DFT results

zero-bias junction of w-Al0.67Sc0.33N(0001) with Ti-terminated TiN(111) on both sides, 8 cation planes thick, ordered alloy with zigzag chains of the rarer cation, rock-salt TiN strained to fit the film, abrupt single-domain model, with 1/3 H added for each outermost cation at its top interface, polarized toward the top interface by r²SCAN+rVV10 (remark: not checked against measurements) -> mean out-of-plane polar cation-anion offset in the bulk 0.50 Å
Si(001) with an overlayer of Si4O5N2, N atom (bonded to 3 Si at 1.74 to 1.87 Å; 2.6 Å from the defect's centre; 1.9 Å into the amorphous Si4O5N2 from the interface) at a Si dangling bond (backed by three Si, a centre of the Pb family) with added OH (charge 0; 0.7 Å into the Si from the interface) in a stack by PBEsol ΔSCF on HSE06 geometries (remark: atoms' shifts narrowly missed their lab check; one small model of the interface) -> core-level N 1s binding-energy shift (relative to the mean line inside the amorphous Si4O5N2 without the defect) 0.15 eV, initial-state part of the N 1s shift (relative to the mean line inside the amorphous Si4O5N2 without the defect) 0.84 eV, final-state (screening) part of the N 1s shift (relative to the mean line inside the amorphous Si4O5N2 without the defect) -0.69 eV
m-ZrO2, native O interstitial, net spin 1 μB at charge -1 and 0 μB at charge -2 by DFT-r2SCAN (remark: one charge is never the lowest (negative U)) -> mass-weighted displacement ΔQ between the charge states (-1/-2) 3.56 amu^½ Å, largest displacement of an atom between the charge states (-1/-2) 0.40 Å
NbSi2 (P6222), Pd in an interstitial position by PBEsol on r²SCAN geometries (remark: not checked against measurements) -> solution energy (against bulk Pd) 2.66 eV
adsorbate-free Ge(100) with tilted dimers in a p(2×2) arrangement, band of the rock of CH3 bonded to C (mixed with the N-C stretch of CH2 bonded to C and N; C-C stretch of CH3 bonded to C; the 2nd highest in wavenumber of 3 such; one mode per cell) at the reacting site after the step Hf(NEtMe)4 → Hf(NEtMe)3* + NEtMe*, 1.3 nm² cell by DFT-PBEsol (remark: not checked against measurements; another conformer than in r2SCAN+rVV10; the product may have lower forms; rough, from few k-points) -> infrared intensity (per cell, summed over both in-plane directions) 9.5 km/mol
initially bare GaN(10-10), after adsorbing 8.1 F per nm², 0.99 nm² cell by r²SCAN+rVV10 (remark: a rebuilt layer, which a real surface needn't reach; from a provisional projection) -> mean F-Ga ICOHP (added F bonded to 2 Ga) -4.32 eV, mean F-Ga bond order ICOBI (added F bonded to 2 Ga) 0.39
Zr/Rh(111) (single adatom, B step, triangular microfacet) by transition-state theory on PBEsol (remark: the same calculation in r2SCAN+rVV10 missed its lab check on barriers; the prefactor is assumed, and may be tenfold off) -> rate per path of descending the step by exchange (25 °C) 6.8e+06 s⁻¹, rate per path of descending the step by exchange (100 °C) 8.7e+07 s⁻¹, rate per path of descending the step by exchange (250 °C) 1.6e+09 s⁻¹, rate per path of descending the step by exchange (400 °C) 8e+09 s⁻¹
AlN, pair made of a Ca-on-Al substitution and a Zn-on-Al substitution, charge -1, spin 1/2, about Cs symmetry, nucleus: Al with 4 N at 1.88 to 1.90 Å, 3.21 Å from the atom with the most spin by DD-PBE0 on HSE06 geometries (remark: the isotropic part lacks core polarization) -> isotropic ²⁷Al hyperfine coupling a 1.01 MHz, axial ²⁷Al hyperfine coupling b (A∥ = a + 2b) 0.64 MHz
cubic Y2O3 (Ia-3), Sc on Y's site, on the Y site with 6 O neighbours at a mean 2.28 Å, net spin 0 μB at charge 0 and 1 μB at charge -1 by DFT-r2SCAN -> mass-weighted displacement ΔQ between the charge states (0/-1) 2.78 amu^½ Å, largest displacement of an atom between the charge states (0/-1) 0.13 Å
Zn0.67Mg0.33O with 4.17% cation-site Sc doping compensated by 2.08% cation-site vacancies in the layered-hexagonal (h-BN-type) phase, layers held planar, stress-free, one quasi-random Zn29Mg16Sc2O48 cell by HSE06 on r²SCAN+rVV10 geometries (remark: this method missed its lab check) -> computed band gap (counting any defect levels) 3.21 eV
RuTi (Pm-3m), N diffusing interstitially, at the highest saddle for diffusion in three dimensions, N next to 2 Ti and 4 Ru by DFT-r2SCAN -> Bader charge of N -1.32 e, Bader volume of N 8.6 Å³
bare GaAs(110), surface As atom (bonded to 3 Ga, and to Ga of the adsorbate; 0.1 Å below the adsorbate-free surface's top heavy atom) beside intact adsorbed GaMe3, coverage 0.74 per nm² by HSE06 ΔSCF on r²SCAN+rVV10 geometries (remark: its lab check passed, but had no case like this; its calibration, in a metal, may not carry over; at best metastable, as a reacted form is lower) -> core-level As 3d5/2 binding energy (from the vacuum level of the adsorbate-free surface, calibrated to one measured line) 45.75 eV
monoclinic HfO2, pair made of a Si-on-Hf substitution and a Si-on-Hf substitution, net spin 0 μB at charge 0 and 1 μB at charge -1 by DFT-HSE06 (remark: one charge is never the lowest (negative U); one vibration describes it poorly; from an extrapolated curve; such values missed their lab check) -> Huang Rhys factor (charge -1, from the geometry of charge 0) 76
polar orthorhombic (Pca21) Hf0.5Zr0.5O2 with Tb on 18.8% of the cation sites and compensating vacancies on 4.69% of the O sites, stress-free, one quasi-random Hf13Zr13Tb6O61 cell, lowest unconstrained path found for polarization reversal in 32 formula units by r²SCAN+rVV10 (remark: not checked against measurements; the polar phase is strongly distorted; a more distorted form of the stress-free polar phase is lower) -> switching barrier 64.4 meV per formula unit
Co/Ni(111) (single adatom, B step, triangular microfacet) by r²SCAN+rVV10 (remark: the adatom is metastable, as it's lower once it enters or rearranges the surface) -> energy at the step's foot relative to the terrace -0.826 eV
water-solvated [ScF2(OH)(H2O)3] complex, distorted octahedral, singlet by B3LYP-D4/C-PCM with no outer waters -> bond length from Sc to F 1.948 Å, bond length from Sc to hydroxide 1.981 Å, shortest bond length from Sc to water 2.275 Å, longest bond length from Sc to water 2.300 Å
OH-terminated amorphous InGaZnO4 (6.9 OH nm⁻²), band of the Si-H stretch of SiH2 bonded to two O (the higher in wavenumber of 2 such; one mode per cell) at the reacting site after the step O-H* + O-SiH3* → (O)2SiH2* + H2 (earlier: SiH3(NiPr2) binds at O-H and loses NiPr2 as HNiPr2), 1.2 nm² cell by r²SCAN+rVV10 (remark: not checked against measurements; one small patch, and a learned potential made the glass; the product may have lower forms) -> infrared intensity (per cell, field normal to the surface) 110 km/mol
HfZrO4 (Pc), W on Hf's site next to Y on Hf's site, an ordered alloy, in its lowest form at each charge by DFT-HSE06 (remark: it may have changed its form; not checked against measurements) -> change in formation energy at +2% biaxial strain in the (001) plane (charge +1, Fermi level at the valence band top) -309 meV
PtAl2 (Fm-3m), Br bound to the Pt vacancy, Br next to 8 Al by DFT-r2SCAN -> Bader charge of Br -1.09 e, Bader volume of Br 29.6 Å³
clean (101) surface of anatase TiO2, reaction Ti(acnac)* + Hacnac(g) → Ti(acnac)2* + H* (on O) (acnac = 4-iminopent-2-en-2-olate) at a top Ti atom (originally bonded to 5 O), 1.55 nm² cell by r²SCAN+rVV10 (remark: not checked against measurements; a state may be metastable; crowded by its periodic images; the last uptake includes an O atom's return to its site) -> reaction energy of the ligand's uptake -0.34 eV
intermediate complex in the gas-phase insertion reaction of WO2Cl2 with GeH2 forming WO2(GeH2Cl)Cl, singlet, with both the old and the new bonds by r²SCAN-D4//ωB97X-D3(BJ) (remark: not checked against measurements) -> enthalpy at 298 K relative to the separated reactants -134.7 kJ/mol
ZnTe:Br (F-43m, [Br] = 1.1×10²¹ cm⁻³, 6.25% of the Te sublattice), periodic array of neutral dopants, at the undoped r2SCAN+rVV10 lattice, no spin-orbit coupling by TASK on r²SCAN geometries (remark: not checked against measurements; the band is ill-defined at some k-points) -> spectral weight kept by the unfolded band (at the Fermi surface) 64 %, share of the band on Br (at the Fermi surface) 5.2 %, share of the band on the replaced atom before doping (at the Fermi surface) 2.9 %
threefold-coordinated Ge atom bonded to two Ge and one O, close to the HfO2/Ge(001) interface, 0.4 Å into the Ge from interface 2, the lower (001) face of Ge against HfO2, total charge 0, reaction: Ge• + H2O → Ge-OH + H by r²SCAN+rVV10 (remark: one path at one site in one model; the start was held apart, and is no minimum; the released atom ends up bonded, not free; may include a change elsewhere in the stack; the path dips below its start; not checked against measurements) -> reaction energy (final less initial state) 0.55 eV
low quartz (SiO2), pair made of a C-on-O substitution and a Mg-on-Si substitution, in its lowest form at each charge by DFT-HSE06 (remark: the spin is unsure; not checked against measurements) -> relaxation volume (charge 0) -11.7 Å³
deposition of Mo5Si3(s) from 5 MoO2Cl2(g), 11 Si2Cl6(g) and 10 H2(g) with release of 19 SiCl4(g) and 10 H2O(g) by ωB97M(2) with measured sublimation enthalpies and rev-vdW-DF2's formation energy of the solid (remark: the same calculation in ωB97M-V missed its lab check) -> reaction enthalpy at 298 K -13.96 eV
pristine TiN(100), Cl atom (in C2H6ClSi; bonded to Si, and to Ti of the surface) of reacted SiMe2Cl2 (split into C2H6ClSi (on Ti) and Cl (on Ti)), coverage 0.86 per nm² by PBEsol ΔSCF on r²SCAN+rVV10 geometries (remark: its lab check passed, but had no case like this; other products may be lower) -> core-level Cl 2p3/2 binding energy (from the Fermi level, calibrated to one measured line) 199.46 eV
SbCl3(thf) → SbCl2(thf) + Cl in the gas phase, thf: tetrahydrofuran by r²SCAN-D4//ωB97X-D3(BJ) (remark: not checked against measurements) -> bond dissociation energy at 0 K 3.45 eV
the reaction SiI3OCH(CH3)2* → CH3CH(CH3)O* + SiI3* on Si-terminated C49-TiSi2(021) (axes a < c < b) by RPBE//rev-vdW-DF2 (remark: not checked against measurements; the surface itself rearranges; an adsorbate has partly split) -> reaction energy (each species adsorbed separately) -0.57 eV
reaction Ru(chd)(CO)3* → Ru(CO)3* + chd* on Al-terminated RuAl(100) precovered with 4.3 C2H5 per nm², 1.61 nm² cell, chd: 1,3-cyclohexadiene by harmonic transition-state theory on RPBE//rev-vdW-DF2 (remark: may be too fast, as any rise to the separated fragments isn't counted; the reactant is unbound in this method, so this means little) -> log10 of the forward rate constant in s⁻¹ (200 °C) -9.8, log10 of the forward rate constant in s⁻¹ (300 °C) -6.0, log10 of the forward rate constant in s⁻¹ (400 °C) -3.2
HCHO* → CH2* + O* on Mo(110) already carrying 8.9 × 10¹⁴ Cl adatoms/cm², 1.12 nm² cell by r²SCAN+rVV10//rev-vdW-DF2 (remark: the same calculation in rev-vdW-DF2 missed its lab check on clean surfaces' barriers; the layer rearranges into a higher form than its reference, and a lower one may exist; any barrier to entering the layer is left out) -> energy of the transition state relative to the gas-phase reactant -0.37 eV
Mo2C (Pbcn), Fe diffusing interstitially, axes a < c < b by DFT-r2SCAN (remark: not checked against measurements) -> migration barrier (within the (010) plane) 0.90 eV, migration barrier (in all three dimensions) 1.06 eV, solution energy at the highest saddle (against bulk Fe) 4.89 eV
first transition state in the aqueous cleavage of the Si-O bond of Si(OSiH3)(CH3)2-OSiH3 (a cluster model of a low-k organosilicate) by H3PO4 with H3O⁺, 3 further explicit waters, etchant at 1 mol/L, its parts already together, associative path; at this point: Si-O forms and H transfer by ωB97M-V/SMD//B3LYP-D4 -> Si-O Wiberg bond order (bond to the leaving group) 0.48, intrinsic atomic orbital charge on the central Si 1.67 e, intrinsic atomic orbital charge on the leaving O -0.88 e, Si-O Wiberg bond order (forming bond) 0.18